Compound  Functional  Remark  Result
non-crystalline SiO2-CaO-B2O3-Al2O3 (molar ratio 49.4:30.1:11.4:9)  r2SCAN+rVV10  a learned potential made the glass  harmonic specific heat at 100 K 0.292 J/(g K); harmonic specific heat at 150 K 0.447 J/(g K); harmonic specific heat at 200 K 0.572 J/(g K); harmonic specific heat at 250 K 0.676 J/(g K); harmonic specific heat at room temperature 0.761 J/(g K); harmonic specific heat at 400 K 0.888 J/(g K)
a-Fe64P20Ta16  r²SCAN  a learned potential made the glass  harmonic specific heat at 500 K 0.339 J/(g K); harmonic specific heat at 600 K 0.343 J/(g K)
non-crystalline In0.73Sn0.27O1.635  r2SCAN+rVV10  a learned potential made the glass  harmonic specific heat at 100 K 0.162 J/(g K); harmonic specific heat at 150 K 0.236 J/(g K); harmonic specific heat at 200 K 0.292 J/(g K); harmonic specific heat at 250 K 0.333 J/(g K); harmonic specific heat at room temperature 0.363 J/(g K); harmonic specific heat at 400 K 0.399 J/(g K)
non-crystalline SiO2-CaO (molar ratio 71:29)  r2SCAN+rVV10  a learned potential made the glass  harmonic specific heat at 100 K 0.287 J/(g K); harmonic specific heat at 150 K 0.437 J/(g K); harmonic specific heat at 200 K 0.558 J/(g K); harmonic specific heat at 250 K 0.655 J/(g K); harmonic specific heat at room temperature 0.734 J/(g K); harmonic specific heat at 400 K 0.852 J/(g K)
non-crystalline Al2O3-ZrO2 (molar ratio 41.8:58.2)  r2SCAN+rVV10  a learned potential made the glass  harmonic specific heat at 500 K 0.721 J/(g K); harmonic specific heat at 600 K 0.753 J/(g K)
non-crystalline Ta2O5-HfO2-La2O3-Nb2O5 (molar ratio 38.1:41.3:11.9:8.7)  r2SCAN+rVV10  a learned potential made the glass  harmonic specific heat at 500 K 0.357 J/(g K); harmonic specific heat at 600 K 0.370 J/(g K)
a-Co56B31W13  r²SCAN  a learned potential made the glass  harmonic specific heat at 500 K 0.382 J/(g K); harmonic specific heat at 600 K 0.391 J/(g K)
non-crystalline ZrO0.8N0.8  r2SCAN+rVV10  a learned potential made the glass  harmonic specific heat at 500 K 0.503 J/(g K); harmonic specific heat at 600 K 0.520 J/(g K)
amorphous As39Se61  r2SCAN+rVV10  a learned potential made the glass  harmonic specific heat at 500 K 0.316 J/(g K); harmonic specific heat at 600 K 0.318 J/(g K)
non-crystalline ZnO-SnO2-ZrO2-Al2O3 (molar ratio 32.4:31.3:24.6:11.7)  r2SCAN+rVV10  a learned potential made the glass  harmonic specific heat at 500 K 0.556 J/(g K); harmonic specific heat at 600 K 0.576 J/(g K)
non-crystalline Te45Ge40Se15  r2SCAN+rVV10  a learned potential made the glass  harmonic specific heat at 100 K 0.194 J/(g K); harmonic specific heat at 150 K 0.222 J/(g K); harmonic specific heat at 200 K 0.235 J/(g K); harmonic specific heat at 250 K 0.241 J/(g K); harmonic specific heat at room temperature 0.245 J/(g K); harmonic specific heat at 400 K 0.249 J/(g K)
amorphous Ge15P15Se35Te35  r2SCAN+rVV10  a learned potential made the glass  harmonic specific heat at 100 K 0.197 J/(g K); harmonic specific heat at 150 K 0.232 J/(g K); harmonic specific heat at 200 K 0.251 J/(g K); harmonic specific heat at 250 K 0.261 J/(g K); harmonic specific heat at room temperature 0.268 J/(g K); harmonic specific heat at 400 K 0.274 J/(g K)
amorphous Ta52Ga26Bi22 oxide  r2SCAN+rVV10  a learned potential made the glass  harmonic specific heat at 500 K 0.351 J/(g K); harmonic specific heat at 600 K 0.363 J/(g K)
non-crystalline B2O3-SiO2-TiO2 (molar ratio 25.8:50.3:23.9)  r2SCAN+rVV10  a learned potential made the glass  harmonic specific heat at 500 K 1.00 J/(g K); harmonic specific heat at 600 K 1.07 J/(g K)
non-crystalline Sb52Te36Sn12  r2SCAN+rVV10  a learned potential made the glass  harmonic specific heat at 500 K 0.201 J/(g K); harmonic specific heat at 600 K 0.201 J/(g K)
non-crystalline SnO2-GeO2-WO3-Al2O3 (molar ratio 51.3:28.7:17.4:2.6)  r2SCAN+rVV10  a learned potential made the glass  harmonic specific heat at 500 K 0.466 J/(g K); harmonic specific heat at 600 K 0.485 J/(g K)
amorphous Ga37In32Sn31 oxide  r2SCAN+rVV10  a learned potential made the glass  harmonic specific heat at 100 K 0.172 J/(g K); harmonic specific heat at 150 K 0.254 J/(g K); harmonic specific heat at 200 K 0.317 J/(g K); harmonic specific heat at 250 K 0.365 J/(g K); harmonic specific heat at room temperature 0.400 J/(g K); harmonic specific heat at 400 K 0.445 J/(g K)
non-crystalline GeO2-doped HfO2 (5 mol% GeO2)  r2SCAN+rVV10  a learned potential made the glass  harmonic specific heat at 100 K 0.116 J/(g K); harmonic specific heat at 150 K 0.172 J/(g K); harmonic specific heat at 200 K 0.217 J/(g K); harmonic specific heat at 250 K 0.250 J/(g K); harmonic specific heat at room temperature 0.275 J/(g K); harmonic specific heat at 400 K 0.307 J/(g K)
amorphous B68C32 at 1.972 g/cm³  r2SCAN+rVV10  a learned potential made the glass  harmonic specific heat at 100 K 0.182 J/(g K); harmonic specific heat at 150 K 0.401 J/(g K); harmonic specific heat at 200 K 0.642 J/(g K); harmonic specific heat at 250 K 0.870 J/(g K); harmonic specific heat at room temperature 1.07 J/(g K); harmonic specific heat at 400 K 1.39 J/(g K)
non-crystalline In0.63Ga0.27Zn0.1O1.45  r2SCAN+rVV10  a learned potential made the glass  harmonic specific heat at 100 K 0.178 J/(g K); harmonic specific heat at 150 K 0.258 J/(g K); harmonic specific heat at 200 K 0.319 J/(g K); harmonic specific heat at 250 K 0.363 J/(g K); harmonic specific heat at room temperature 0.395 J/(g K); harmonic specific heat at 400 K 0.436 J/(g K)
non-crystalline Se45Si31As24  r2SCAN+rVV10  a learned potential made the glass  harmonic specific heat at 500 K 0.384 J/(g K); harmonic specific heat at 600 K 0.389 J/(g K)
a-Mo58Ti16Al14Nb12  r²SCAN  a learned potential made the glass; some cells are partly ordered  harmonic specific heat at 500 K 0.310 J/(g K); harmonic specific heat at 600 K 0.312 J/(g K)
a-Co75Y25  r²SCAN  a learned potential made the glass  harmonic specific heat at 100 K 0.240 J/(g K); harmonic specific heat at 150 K 0.301 J/(g K); harmonic specific heat at 200 K 0.330 J/(g K); harmonic specific heat at 250 K 0.345 J/(g K); harmonic specific heat at room temperature 0.354 J/(g K); harmonic specific heat at 400 K 0.363 J/(g K)
non-crystalline O66.67Sn33.33  r2SCAN+rVV10  a learned potential made the glass  harmonic specific heat at 500 K 0.441 J/(g K); harmonic specific heat at 600 K 0.456 J/(g K)